HSE06 run on CsNaLi3Cl5 (Pm) finished: computed smallest direct band-gap energy E_g,dir = 6.49 eV
HSE06 run on CsBr3 (Pnma) finished: computed smallest direct band-gap energy E_g,dir = 3.36 eV
HSE06 run on monoclinic CuGeSiP3 (Cc) finished: computed smallest direct band-gap energy E_g,dir = 0.92 eV
r2SCAN run on ZrO2 (P42/nmc) finished: computed smallest direct band-gap energy E_g,dir = 4.71 eV; vs experimental value: ZrO2 (tetragonal, P42/nmc): smallest direct gap = 5.87 eV (film, nanostructure, 5 nm layers in Al2O3 nanolaminate, Al2O3 absorption subtracted, optical transmission and reflection)
HSE06 run on PdPt3S4 (Cmmm) finished: computed smallest direct band-gap energy E_g,dir = 1.45 eV
HSE06 run on CsCa(N3)Cl2 (P2/m) finished: computed smallest direct band-gap energy E_g,dir = 5.68 eV
HSE06 run on orthorhombic Na3AgS2 (Ibam) finished: computed smallest direct band-gap energy E_g,dir = 3.58 eV
HSE06 run on tetragonal SrBiO2I (I4mm) finished: computed smallest direct band-gap energy E_g,dir = 3.15 eV, mass density = 6.54 g cm⁻³, energy above the convex hull of competing phases = 55 meV per atom